DFT results

Within DFT (r2SCAN), InCl (indium monochloride) (Cmcm) is found to have a computed smallest direct gap of 1.544 eV. Within DFT (r2SCAN), BeHgCdS3 (Imm2) (remark: without LO-TO splitting) is found to have a highest zone-center phonon of 518 cm-1. MgHf2N (C2/m) was studied in DFT-PBEsol, where its lattice constant a equals 5.543 Å, its lattice constant b equals 3.202 Å, its lattice constant c equals 7.833 Å, its density equals 9.720 g/cm³, its mean distance to the nearest neighbour equals 2.457 Å and its mean distance from Hf to its 3 nearest neighbours equals 2.221 Å. Within MACE-MPA-0 (machine-learned potential), YScIn2N4 (C2/m) is found to have a volume of 13.1 Å³/atom.